CuHgZn₂InS₅ (P1), Vac(Cu)⁰, Cu-rich conditions by DFT (r2SCAN) → defect formation enthalpy ΔHf 0.90 eV
La₂NH₃ (I4̄2d) by hybrid DFT (HSE06) → calculated minimum vertical gap between the valence and conduction bands 2.84 eV, calculated band gap with SOC 2.62 eV, theoretical density 5.10 g/cm³, E_compound − E_competing phases -33 meV atom⁻¹
CuNb8Si2S16F6 (P3m1) by vdW-DF3-opt2 → exfoliation energy 8.5 meV/Å^2
ZrCo2Si2 (Pbcm), (011) surface by DFT (r2SCAN) → E_surf 1.72 J m-2
SmRu₂Si₂ (I4/mmm) by DFT (r2SCAN) → enthalpy of formation -0.97 eV atom⁻¹
Fe7Co (Im-3m), (100) surface by DFT (r2SCAN) → E_surf 2.54 J m-2
Ti₂TcAl (Pmma) by DFT (r2SCAN) → magnetic moment 0.00 μ_B/atom
La₃MnSi₅ (P6̄2c) by DFT (r2SCAN) → cell volume per atom 22.0 Å³ per atom
Ba2Ti2Si3O12 (P213) by DFT (r2SCAN) → B0 106 GPa
CsRbSn₂O₃(011̄5) surface (R3̄m) by DFT (r2SCAN) → E_surf 0.39 J m-2
PtTeO₃(001) surface (P2₁/m) by r2SCAN+rVV10 → E_surf 0.39 J m-2
Sr₂NiNbO₆ (I4/m) by DFT (r2SCAN) (remark: the magnetic order is undecided) → maximum local magnetic moment 0.92 μB, magnetic polarization J 0.00 T, abs(P(EF)) 0.00 %, energy of the lowest non-ferromagnetic order relative to the ferromagnetic state -1 meV per magnetic atom